DFT results

When ZnCdCuO$_{3}$ (No. 156) is calculated with DFT (PBEsol), the crystallographic density D$_{x}$ is 6.196 g/cc, the ⟨d$_{NN}$⟩ is 1.989 Å, the cell parameter a is 3.299 Å, the c lattice constant is 16.45 Å and the average Cu-site bond length (4 nearest neighbors) is 1.969 Å.
We ran PBE+D3(BJ) on BiSbSeTe$_{2}$ (No. 10) and found that its crystallographic density D$_{x}$ is 7.177 g/cc, its ⟨d$_{NN}$⟩ is 3.007 Å, its cell parameter a is 7.363 Å, its b-axis length is 4.242 Å, its c lattice constant is 10.15 Å and its cell angle beta (conventional cell) is 104.0 degrees.
When CuSe (klockmannite, P63/mmc) is measured, the density is 6.12 g/cm³ (from lattice constants, X-ray). When copper(II) selenide (No. 186) is calculated with PBE+D3(BJ), the crystallographic density D$_{x}$ is 5.958 g/cc, the ⟨d$_{NN}$⟩ is 2.340 Å, the cell parameter a is 3.727 Å, the c lattice constant is 6.603 Å and the shortest Cu nearest-neighbor distance is 2.340 Å.
We ran DFT (PBE) on SnSrS$_{3}$ (No. 62) and found that its crystallographic density D$_{x}$ is 4.107 g/cc, its ⟨d$_{NN}$⟩ is 2.667 Å, its cell parameter a is 7.215 Å, its b-axis length is 9.833 Å, its c lattice constant is 6.897 Å and its average S-site bond length (2 nearest neighbors) is 2.605 Å.
As measured, Fe (Fm-3m) has a density of 7.65 g/cm³ (γ, fcc, high-temperature phase). When austenite (iron) is calculated with DFT (PBE) (remark: not the ground state; doubtful), the crystallographic density D$_{x}$ is 8.812 g/cc.
We ran DFT (PBEsol) on SnHfSr$_{2}$O$_{6}$ (No. 87) and found that its crystallographic density D$_{x}$ is 7.051 g/cc, its ⟨d$_{NN}$⟩ is 2.164 Å, its cell parameter a is 5.703 Å and its c lattice constant is 8.232 Å.
When BaSrNb4O12 (P2/m) is calculated with DFT (PBEsol), the crystallographic density D$_{x}$ is 4.920 g/cc, the ⟨d$_{NN}$⟩ is 2.049 Å, the cell parameter a is 5.300 Å, the b-axis length is 9.183 Å, the c lattice constant is 5.468 Å and the cell angle beta (conventional cell) is 90.04 degrees.
Measurements on CeSn3 (Pm-3m) find a = 4.722 Å (ordered Cu3Au type). When CeSn3 (Pm-3m) is calculated with DFT (PBEsol), the crystallographic density D$_{x}$ is 8.281 g/cc, the ⟨d$_{NN}$⟩ is 3.277 Å, the cell parameter a is 4.634 Å and the average Ce-site bond length (12 nearest neighbors) is 3.277 Å.
We ran DFT (PBEsol) on NiPtSi (No. 216) (+1.5% biaxial strain in the (110) plane) and found that its crystallographic density D$_{x}$ is 11.27 g/cc, its ⟨d$_{NN}$⟩ is 2.360 Å, its shortest center-to-vertex distance in the Si coordination polyhedron is 2.356 Å, its longest Si bond length in the first coordination shell is 2.407 Å and its relative change in the (110) interplanar spacing is -1.877 %.
We ran DFT (PBE) on W$_{2}$GeSiO$_{8}$ (No. 35) and found that its crystallographic density D$_{x}$ is 8.131 g/cc, its ⟨d$_{NN}$⟩ is 1.869 Å, its cell parameter a is 6.270 Å, its b-axis length is 6.288 Å, its c lattice constant is 6.179 Å and its average W-site bond length (6 nearest neighbors) is 2.028 Å.
We ran DFT (PBEsol) on NbNiSi$_{2}$ (No. 47) and found that its crystallographic density D$_{x}$ is 6.554 g/cc, its ⟨d$_{NN}$⟩ is 2.530 Å, its cell parameter a is 3.472 Å, its b-axis length is 3.681 Å, its c lattice constant is 4.119 Å and its average Ni-site bond length (12 nearest neighbors) is 2.662 Å.
We ran DFT (PBE) on Cs4BiTaH12 (P-3m1) and found that its crystallographic density D$_{x}$ is 4.264 g/cc, its ⟨d$_{NN}$⟩ is 2.247 Å, its cell parameter a is 6.418 Å, its c lattice constant is 10.19 Å and its avg. 1NN shell distance (H site) is 1.970 Å.
Measurements on PbTe (Fm-3m) find a density of 8.16 g/cm³ (300 K). When PbTe (P63/mmc) is calculated with DFT (PBE), the crystallographic density D$_{x}$ is 7.727 g/cc, the ⟨d$_{NN}$⟩ is 3.304 Å, the cell parameter a is 4.568 Å, the c lattice constant is 7.962 Å and the average Pb-site bond length (8 nearest neighbors) is 3.474 Å.
We ran DFT (PBE) on PbSc$_{3}$C (No. 221) (+0.75% biaxial strain in the (001) plane) and found that its crystallographic density D$_{x}$ is 6.125 g/cc, its ⟨d$_{NN}$⟩ is 2.475 Å, its shortest center-to-vertex distance in the Sc coordination polyhedron is 2.273 Å, its longest Sc bond length in the first coordination shell is 2.297 Å and its relative change in the (001) interplanar spacing is -0.293 %.
We ran PBE+D3(BJ) on PtSSe (No. 2) (P-1 order with 54% unlike pairs) and found that its crystallographic density D$_{x}$ is 9.068 g/cc, its ⟨d$_{NN}$⟩ is 2.434 Å, its cell parameter a is 6.032 Å, its b-axis length is 6.052 Å and its c lattice constant is 7.341 Å.
We ran DFT (PBEsol) on ScZn4 (I4/mmm) and found that its crystallographic density D$_{x}$ is 6.545 g/cc, its ⟨d$_{NN}$⟩ is 2.475 Å, its cell parameter a is 6.004 Å, its c lattice constant is 4.315 Å and its average Zn-site bond length (12 nearest neighbors) is 2.847 Å.